According to DFT-HSE06, PbSn3SeS3 in Cm (remark: doubtful: it includes the strain energy of another functional's geometry) has an enthalpy of mixing ΔH_mix from the Pm end members PbSn3S4 and PbSn3Se4 of 2.988 meV per atom.